{"compound": "Sc3In2N5", "space_group": "I4/mmm", "system": "+2.25% uniaxial strain along [001]", "method": "r²SCAN", "calculated band gap [eV]": 0.86}
{"compound": "Ba2SnTiO6", "space_group": "P4/mmm, #123", "system": "+1% (110) biaxial strain", "method": "r²SCAN", "calculated band gap [eV]": 2.04}
{"compound": "SnPtS4", "system": "2D sheet, +2.4% in-plane biaxial strain", "method": "HSE06@PBE", "calculated band gap [eV]": 2.20}
{"compound": "InGaSeTe", "space_group": "P-6m2, #187", "method": "HSE06", "calculated band gap [eV]": 0.97}
{"compound": "Sn2Te3S", "space_group": "Cm, #8", "system": "+1.5% (010) biaxial strain", "method": "r2SCAN+D3(BJ)", "calculated band gap [eV]": 0.00}
{"compound": "ScTi3C4", "space_group": "Cmmm, #65", "system": "+1.5% (010) biaxial strain", "method": "PBE", "calculated band gap [eV]": 0.00}
{"compound": "PbSnO2", "system": "2D sheet, +3.2% in-plane biaxial strain", "method": "PBE0@PBE", "calculated band gap [eV]": 3.78}
{"compound": "Si5GeN8", "space_group": "Pm, #6", "system": "under biaxial strain of +3% in the (001) plane, other dimensions fixed", "method": "PBE0@PBE", "calculated band gap [eV]": 5.50}
{"compound": "hafnium silicate", "space_group": "F-43m, #216", "method": "GLLB-SC", "calculated band gap [eV]": 9.48, "experiment": "HfSiO4 (amorphous): band gap = 6.0 eV"}
{"compound": "SnSi3", "space_group": "P3m1, #156", "method": "AM05", "calculated band gap [eV]": 0.00}
{"compound": "FeCo2Ni2", "space_group": "I4/mmm, #139", "method": "WC", "calculated band gap [eV]": 0.00}
{"compound": "Ge4S2SeTe", "space_group": "Pm, #6", "method": "LDA", "calculated band gap [eV]": 0.64}